Simulation summary

interstitial O2 in a-InGaZnO with In:Ga:Zn = 1:1:4, at a void-edge site hosting molecular O2 (S = 1) at q = 0, one O coordinated to Zn at 2.38 Å and the other to no metal; HISS (remark: a learned potential made the glass; not checked against measurements, and a related check on crystals missed; one site in one model); effective electron–electron correlation energy U: 0.28 eV
a single Ir adatom on Ir(111); transition-state theory on RPBE with r²SCAN+rVV10's prefactor (remark: the same calculation in r2SCAN+rVV10 missed its lab check on barriers); adatom hop rate per path along the easy diffusion direction at 25 °C: 1.5e+06 s⁻¹; adatom hop rate per path along the easy diffusion direction at 100 °C: 2.7e+07 s⁻¹; adatom hop rate per path along the easy diffusion direction at 250 °C: 7e+08 s⁻¹; adatom hop rate per path along the easy diffusion direction at 400 °C: 4.3e+09 s⁻¹
amorphous 4:1:1 indium-gallium-zinc oxide, O atom (bonded to 2 In and 1 Zn; 3.97 Å from the defect) at interstitial H (charge -1; as H on metal; nearest metals In at 1.8 Å, Zn at 2.1 Å, In at 2.6 Å, Zn at 2.8 Å and In at 3.0 Å); r²SCAN (remark: not checked against measurements; a learned potential made the glass; usually not the lowest form at this charge; without the cell's charged background, about 0.2 eV higher per unit of positive charge; with the core hole its sign may differ); O 1s binding energy shift without final-state effects, relative to the O average in the defect-free film: 0.05 eV; initial-state contribution to the O 1s binding energy shift, referenced to the same atom with no defect present: 0.02 eV
clean Mo(110), C atom (in C2H5; bonded to 3 H and C, and to Mo of the surface) of reacted EtI (split into C2H5 (on Mo) and I (on Mo)), adsorbate coverage of 0.89 per nm²; r²SCAN+rVV10 (remark: other products may be lower); shortest C–H bond length: 1.09 Å; largest bond length d(C–H): 1.15 Å; bond distance R(C–C): 1.52 Å; bond length between adsorbate C and surface Mo: 2.51 Å; height along the surface normal, measured from the adsorbate-free slab's topmost heavy atom: 2.6 Å
amorphous HfO2 with 6.7 OH per nm², reaction O-H* + MoCl5 → O-MoCl4* + HCl, 1.19 nm² cell, gas at 10 Pa; transition-state theory on HSE06-D3(BJ)//r²SCAN+rVV10 (remark: r2SCAN+rVV10 missed its lab check on sticking probabilities; includes a rearrangement of the surface; one patch of a glass that a learned potential made; other bonds change too; the saddle may be that of another motion; with estimated vibrations); log10 of the site-normalized net reaction rate in s⁻¹ at 150 °C, with competing channels neglected: 3.6; log10 of the site-normalized net reaction rate in s⁻¹ at 250 °C, with competing channels neglected: 4.1; log10 of the site-normalized net reaction rate in s⁻¹ at 350 °C, with competing channels neglected: 4.1; log10 of the site-normalized net reaction rate in s⁻¹ at 450 °C, with competing channels neglected: 4.1
SiOCH model surface of methylated a-SiO2 (2.8 Si-CH3/nm², 1.4 OH/nm²), reaction O-H* + butanal → O-(butanal·H)*, 1.45 nm² periodic slab model; ωB97M-V//r²SCAN+rVV10 with a CCSD(T) cluster correction (remark: not checked against measurements; one patch of a glass that a learned potential made; the slab may have a lower form); energy of the adsorbed products relative to the separated reactants: -0.83 eV
amorphous WO3 with 4.1 OH per nm² (a model of tungsten's native oxide), reaction O-H* + Hf(NMe2)4 → O-Hf(NMe2)3* + HNMe2 (Hf(NMe2)4 = tetrakis(dimethylamido)hafnium) at a full inhibitor layer of (dimethylamino)trimethylsilane (bound by SiMe3(NMe2) + H* → SiC3H9* + C2H7N; 2.7 per nm²), less one molecule per cell,, 1.46 nm² cell; HSE06-D3(BJ)//r²SCAN+rVV10 (remark: not checked against measurements; its electronic state is in doubt; may be too low, as electrons probably enter the slab's coarsely sampled conduction band; one patch of a glass that a learned potential made); energy of the adsorbed products relative to the separated reactants: -0.26 eV; reaction energy from the separated reactants to the separated products: -0.17 eV
gas-phase reaction e + GaCl3(NH3) → GaCl2(NH3) + Cl⁺ + 2e; ωB97M-V//ωB97X-D3(BJ) (remark: not checked against measurements); minimum energy thermochemically required for the reaction at 0 K: 17.47 eV
surface reaction RhCl(CO)2(ads) + Al(ads) → Rh(CO)2(ads) + AlCl(ads) on Al/Rh-terminated RhAl(110); rev-vdW-DF2 (remark: this method missed its lab check; close to its periodic image, so may depend on the cell's size); E_act vs. separately adsorbed reactants: 0.31 eV
w-aluminum nitride, Ge on the N site, total magnetic moment 0 μB for q = +5 and 1 μB for q = +4; HISS (remark: one charge is never the lowest (negative U); an unsure charge correction; one vibration describes it poorly; such values missed their lab check); Huang–Rhys factor in charge state +5, starting from the geometry of charge state +4: 59; effective phonon energy at charge +5, +5/+4 configuration coordinate: 31 meV; Huang–Rhys factor in charge state +4, starting from the geometry of charge state +5: 76; effective phonon energy at charge +4, +5/+4 configuration coordinate: 20 meV
bare C54-TiSi2(001), reaction Ru(tmm)(CO)3 → Ru(tmm)(CO)2* + CO* (Ru(tmm)(CO)3 = tricarbonyl(trimethylenemethane)ruthenium) at a full inhibitor layer of aniline (bound by aniline → C6H6N* + H*; 4.5 per nm²), 1.57 nm² cell; rev-vdW-DF2//r²SCAN+rVV10 (remark: not checked against measurements; from a constrained structure, not a true saddle; the inhibitors move aside, over an unknown barrier; the slab has a lower form); transition-state energy relative to the separated reactants: 4.24 eV; transition-state energy relative to the adsorbed state: 4.58 eV; increase in TS energy caused by the inhibitor, relative to the uninhibited surface, each at its best site: 6.50 eV
cluster of 5 Co atoms on TiN(111) where the next N layer is replaced in full by O, lowest-energy structure found, unreacted with the surface; RPBE (remark: the same calculation in r2SCAN+rVV10 missed its lab check; rests on an intact structure that is metastable against reacting with the surface; an idealized termination); energy to split into supported clusters of 3 and 2 atoms: 1.83 eV